crystal, case, functional, remark, result
wurtzite AlN with Sr on 4.17% of the cation sites and Ge on 4.17% of the cation sites, "stress-free, one quasi-random Al44Sr2Ge2N48 cell, lowest unconstrained path found for polarization reversal in 48 formula units", GGA-PBEsol, not checked against measurements, switching barrier 84.8 meV per formula unit
polar orthorhombic (Pca21) HfO2 with Mg on 6.25% of the cation sites and Ta on 12.5% of the cation sites, "stress-free, one quasi-random Hf26Ta4Mg2O64 cell, uniform polarization reversal with the polar and spacer layers swapping roles", GGA-PBEsol, not checked against measurements, "switching barrier 63.3 meV per formula unit; energy of the reversed state relative to the start, with the dopants left in place 1.7 meV per formula unit; spontaneous polarization (half the charge switched along c) 53.3 μC/cm²"
polar orthorhombic (Pca21) Hf0.5Zr0.5O2 with Ca on 3.12% of the cation sites and Ta on 6.25% of the cation sites, "stress-free, one quasi-random Zr15Hf14Ta2CaO64 cell, uniform polarization reversal with oxygen crossing the cation planes, through Pbcm", r2SCAN+rVV10, not checked against measurements, "switching barrier 144.6 meV per formula unit; energy of the reversed state relative to the start, with the dopants left in place -0.6 meV per formula unit; spontaneous polarization (half the charge switched along c) 67.1 μC/cm²"
wurtzite Al0.75Sc0.25N with Mg on 4.17% of the cation sites and Hf on 4.17% of the cation sites, "stress-free, one quasi-random Al32Sc12Hf2Mg2N48 cell, uniform polarization reversal through the layered hexagonal structure", r2SCAN+rVV10, not checked against measurements, "switching barrier 87.4 meV per formula unit; energy of the reversed state relative to the start, with the dopants left in place 11.8 meV per formula unit; spontaneous polarization (half the charge switched along c) 111.6 μC/cm²"